{"formula": "BaSr2Zr3O9", "sg": "P-3m1", "xc": "DFT-PBE", "remark": "doubtful: it includes the strain energy of another functional's geometry", "formation energy [eV/atom]": -3.3}
{"formula": "Ba3Sc2S6", "sg": "I4/mmm", "xc": "PET-OMAD-S (machine-learned potential)", "formation energy [eV/atom]": -2.1}